Calculated properties

SrNdAuTe₃ (#63) | r2SCAN+rVV10 | electron effective mass: 0.70 m0
HgRe₂O₈ (#147) | r2SCAN+rVV10 | electron effective mass: 2.00 m0
Sr2ZnBi2 (Pbcm) | r2SCAN+rVV10 | electron effective mass: 0.75 m0
pyrochlore terbium titanate | r2SCAN | electron effective mass: 1.20 m0
C₁₆H₁₂MnN₂O₄ (#2) | r2SCAN+rVV10 | electron effective mass: 2.10 m0
Li5OsO5 (C2/m) | r2SCAN | electron effective mass: 1.80 m0
Rb2NaNp3O12 (R-3m) | r2SCAN | electron effective mass: 48.00 m0
Rb₃La₂PuTe₆ (#12) | r2SCAN+rVV10 | electron effective mass: 21.00 m0
Pb4(CO3)Cl6·H2O (P21/m) | r2SCAN+rVV10 | electron effective mass: 0.57 m0
V₂O₃F (#38) | r2SCAN+U | electron effective mass: 6.10 m0
KPb (#142) | r2SCAN | electron effective mass: 0.35 m0
TlBr₂ (#52) | r2SCAN+rVV10 | electron effective mass: 0.64 m0
Sr2CdO2Cl2 (C2/m) | r2SCAN | electron effective mass: 0.46 m0
Cs₂LiInP₂ (#72) | r2SCAN+rVV10 | electron effective mass: 0.64 m0
La₂Pt₂O₅ (#84) | r2SCAN | electron effective mass: 1.30 m0
C12H10Cl2NNaO5 (P-1) | r2SCAN+rVV10 | electron effective mass: 9.80 m0
Sr₄As₂Se (#227) | r2SCAN+rVV10 | electron effective mass: 0.37 m0
NaSn₂F₅ (#133) | r2SCAN | electron effective mass: 0.96 m0
Er₂H₂I₃Cl (#156) | r2SCAN+rVV10 | electron effective mass: 1.10 m0
Y₃O₃S (#148) | r2SCAN | electron effective mass: 0.63 m0
Gd3NbO7 (Cmcm) | r2SCAN | electron effective mass: 1.70 m0
TlMgMnCl₆ (#147) | r2SCAN+U+rVV10 | electron effective mass: 1.40 m0
GaCmO₃ (#62) | r2SCAN | electron effective mass: 0.40 m0
Cs₄K₂CuSi₂O₈ (#136) | r2SCAN | electron effective mass: 40.00 m0
V3O7 (Pmmn) | r2SCAN+U+rVV10 | electron effective mass: 5.90 m0
dicesium pentafluoroaluminate (#31) | r2SCAN | electron effective mass: 0.54 m0
SrHfSiO₅ (#15) | r2SCAN | electron effective mass: 0.87 m0
Zn2SnS4 (P-42m) | r2SCAN | electron effective mass: 0.26 m0
SmCrTeO₆ (#163) | r2SCAN+U | electron effective mass: 0.95 m0
KMnPuSe₃ (#63) | r2SCAN+rVV10 | electron effective mass: 9.70 m0
GdBi₃V₄O₁₆ (#21) | r2SCAN | electron effective mass: 2.20 m0
alabandite (manganese monosulfide) | r2SCAN | electron effective mass: 1.50 m0